First-principles data

DFT-r2SCAN predicts that TiIr$_{2}$Ga$_{2}$ (space group No. 59) has a reflection dip wavelength λ$_{dip}$ of 400 nm and a reflectance at the dip of 49 %.
DFT-r2SCAN gives Mg5ZrRh6 (space group Cmmm) a perceptual lightness L* of 79, a CIELAB a* of -1, a colour coordinate b* of 3 and a chroma in the CIE L*a*b* colour space of 3.
DFT-r2SCAN gives Hf6Os7Al16 (space group Fm-3m) an orbital-resolved DOS at E$_{F}$ for Hf 5d (eV⁻¹ per Hf atom) of 1.10, an orbital-resolved DOS at E$_{F}$ for Os 5d (eV⁻¹ per Os atom) of 0.61 and an orbital-resolved DOS at E$_{F}$ for Al 3p (eV⁻¹ per Al atom) of 0.21.
r2SCAN+rVV10 gives Ba$_{5}$Ag$_{2}$N$_{2}$ (space group No. 12) a volume per atom of 34.8 Å³ per atom.
DFT-HSE06 predicts that Ba$_{2}$Zn$_{2}$Bi$_{2}$O (space group No. 194) has a computed band gap of 0.36 eV.
r2SCAN+U predicts that BaSrCoF6 (space group P-31c) has an energy above the convex hull of 108 meV atom⁻¹ and a density of 4.08 g/cm³.
DFT-r2SCAN gives MnFe$_{2}$NiN (space group No. 123) an unscreened plasma frequency of 3.26 eV, a v$_{F}$,rms of 2.81 ×10⁵ m/s, a ρ$_{0}$ × λ of 15.6 ×10⁻¹⁶ Ω m², a minimum plasma frequency of 3.08 eV, a maximum plasma energy ħω_p of 3.60 eV and a figure of merit ρλ along the optimal transport axis of 13.9 ×10⁻¹⁶ Ω m².
DFT-r2SCAN predicts that CaScIn$_{4}$O$_{8}$ (space group No. 160) has a reflection dip wavelength λ$_{dip}$ of 650 nm and a reflectance at the dip of 4 %.
DFT-r2SCAN predicts that Cu$_{2}$ZnSnS$_{4}$ (space group No. 112) has an electron band mass of 0.14 m_e.
DFT-r2SCAN predicts that ordered VW$_{0.5}$Mo$_{0.5}$ (space group No. 216) has a perceptual lightness L* of 81, a CIELAB a* of -1, a colour coordinate b* of 3 and a chroma in the CIE L*a*b* colour space of 3.
DFT-r2SCAN gives LaAu$_{2}$GaAl (space group No. 129) a first-neighbor distance r(Au–Al) of 2.51 Å, a first-neighbor distance r(Au–Ga) of 2.63 Å and a first-neighbor distance r(La–Au) of 3.38 Å.
DFT-r2SCAN gives La$_{2}$Co$_{2}$Cl (space group No. 187) a lanthanum site moment of -0.11 μB.